{"formula": "tetragonal BaRhIrGa2", "sg": "P4/nmm, no. 129", "xc": "r2SCAN", "states at Fermi level with spin-orbit coupling [per eV per atom]": 0.39}
{"formula": "monoclinic Ba3Cu2Au4", "sg": "C2/m, no. 12", "xc": "r2SCAN", "states at Fermi level with spin-orbit coupling [per eV per atom]": 0.36}
{"formula": "tetragonal Y2Pt4ZnAl3", "sg": "P-4m2, no. 115", "xc": "r2SCAN", "states at Fermi level with spin-orbit coupling [per eV per atom]": 0.45, "cohesive energy with spin-orbit coupling [eV/atom]": 5.21}
{"formula": "monoclinic Na2ZnSn3", "sg": "Cm, no. 8", "xc": "r2SCAN", "states at Fermi level with spin-orbit coupling [per eV per atom]": 0.20}